* trigonal MoN4Si2V in P3m1: DFT-HSE06 electronic DOS in a window of about ±0.2 eV centered on the Fermi energy 0.197 states/eV per atom
* trigonal NbS2Se2Ta in P3m1: r2SCAN+D3(BJ) electronic DOS in a window of about ±0.2 eV centered on the Fermi energy 0.835 states/eV per atom
* rhombohedral Ta-Co-Al compound Ta2CoAl3 in R-3m, under 2.5 GPa: BEEF-vdW electronic DOS in a window of about ±0.2 eV centered on the Fermi energy 0.807 states/eV per atom
* rhombohedral AsGePZn in R3m, under 1 GPa: OFR2 electronic DOS in a window of about ±0.2 eV centered on the Fermi energy 0.061 states/eV per atom
* Hf4AlPb in I422: DFT-HSE06 electronic DOS in a window of about ±0.2 eV centered on the Fermi energy 0.403 states/eV per atom, Voigt–Reuss–Hill shear modulus 72.13 GPa, Hill Young's modulus E_H 179.9 GPa, C11 191.1 GPa, C12 90.34 GPa, C13 67.77 GPa
* Y2NBi in P4/nmm, -2% biaxial strain in the (110) plane: AM05 electronic DOS in a window of about ±0.2 eV centered on the Fermi energy 0.128 states/eV per atom, strain energy E_s 11.30 meV per atom, average in-plane normal stress (+ tensile, − compressive) -4.105 GPa
* beta-AlLi in Fd-3m: DFT-r2SCAN electronic DOS in a window of about ±0.2 eV centered on the Fermi energy 0.155 states/eV per atom, average v_F 5.241 10⁵ m/s, direction-averaged Drude plasma frequency 2.507 eV, ⟨ρλ⟩ (orientational average) 42.37 10⁻¹⁶ Ω m²
* orthorhombic Mg-Ni-Rh compound Mg4NiRh in Cmmm: DFT-r2SCAN electronic DOS in a window of about ±0.2 eV centered on the Fermi energy 0.362 states/eV per atom